Computed values

At the r2SCAN level, MgSnP2O8 in C2/m (-0.5% biaxial strain in the (100) plane) shows a d_max from Mg to its first coordination shell of 2.194 angstrom and a perpendicular strain ε⊥ along the (100) normal of 0.316 %.